Compound & Space group & System & Functional & Remark & Result & measured \\
\hline
NaCuB2Te4 & #97 & - & PBE+D3(BJ) & doubtful & density of states within about 0.2 eV of the Fermi level 0.124 states/eV per atom & - \\
LaPd5 & #191 & lattice fixed to that of LaNi5 & PBE & - & density of states within about 0.2 eV of the Fermi level 0.613 states/eV per atom & - \\
FeCoPdNi & #47 & +1.5% strain applied along the [010] axis & PBE & - & density of states within about 0.2 eV of the Fermi level 0.733 states/eV per atom; spin polarisation near the Fermi level -60.70 %; largest spin moment on one atom 2.926 μB; energy relative to the unstrained cell 1.046 meV/atom; uniaxial stress, positive in tension 1.914 GPa & - \\
GaAlNAs & #160 & under biaxial strain of +1.5% in the (0001) plane & LDA & - & density of states within about 0.2 eV of the Fermi level 0.130 states/eV per atom & - \\
ZrTiSi4 & #38 & under biaxial strain of +2.4% in the (001) plane & LDA & - & density of states within about 0.2 eV of the Fermi level 0.271 states/eV per atom & - \\
rutile WO2 & - & - & PBE & doubtful & density of states within about 0.2 eV of the Fermi level 0.311 states/eV per atom & - \\
B20 MnSi & P213 & - & PBEsol & - & density of states within about 0.2 eV of the Fermi level 0.674 states/eV per atom; spin polarisation near the Fermi level -38.30 %; largest spin moment on one atom 0.951 μB & ordered moment = 0.4 μB (B20, for Mn, approximate, low-temperature helical phase) \\
CdGa2Sb2 & Cmmm & - & PBE+D3(BJ) & - & density of states within about 0.2 eV of the Fermi level 0.503 states/eV per atom & - \\
RuMoN2 & #187 & - & PBE & - & density of states within about 0.2 eV of the Fermi level 0.838 states/eV per atom; mean Fermi velocity 3.184 10⁵ m/s & - \\
PtPdGeSi & Pmc21 & - & PBEsol & - & density of states within about 0.2 eV of the Fermi level 0.262 states/eV per atom & - \\
Sr2Co2O5 & #123 & spin-unpolarized & PBEsol & - & density of states within about 0.2 eV of the Fermi level 1.723 states/eV per atom & - \\
MnFeCo2 & #10 & under biaxial strain of +2.4% in the (010) plane & r2SCAN & - & density of states within about 0.2 eV of the Fermi level 0.452 states/eV per atom; mean Fermi velocity 4.972 10⁵ m/s; spin polarisation near the Fermi level -42.20 %; largest spin moment on one atom 3.409 μB & - \\
SnGe3 & R3m & +1% biaxial strain in the (0001) plane, other dimensions held & vdW-DF-C09 & - & density of states within about 0.2 eV of the Fermi level 0.062 states/eV per atom & - \\
LiPbAlAs2 & #47 & - & SCAN & - & density of states within about 0.2 eV of the Fermi level 0.445 states/eV per atom & - \\
fcc Ir & #225 & - & LDA & - & density of states within about 0.2 eV of the Fermi level 0.896 states/eV per atom; mean Fermi velocity 8.074 10⁵ m/s & - \\
FeNiB & #69 & +1.5% strain applied along the [001] axis & PBEsol & - & density of states within about 0.2 eV of the Fermi level 0.846 states/eV per atom; spin polarisation near the Fermi level -3.35 %; largest spin moment on one atom 1.578 μB; energy relative to the unstrained cell 1.891 meV/atom; uniaxial stress, positive in tension 4.562 GPa & - \\